First-principles data

amorphous SiO2 surface with an OH density of 4.1 nm⁻², reaction O-H* + SiH3(NSi2H6) → O-SiH3* + disilazane (first ligand exchange), 1.45 nm² surface cell / r²SCAN+rVV10 (remark: one patch of a glass that a learned potential made) / d(H–N) at the TS (bond formed) 1.04 angstrom / d(Si–O) at the TS (bond formed) 2.32 angstrom / d(H–O) at the TS (bond formed) 1.18 angstrom / transition-state interatomic distance of the O–H bond broken in the reaction, smaller of two values 1.21 angstrom / transition-state interatomic distance of the O–H bond broken in the reaction, larger of two values 1.84 angstrom / TS bond length of the Si–N bond that is cleaved 1.86 angstrom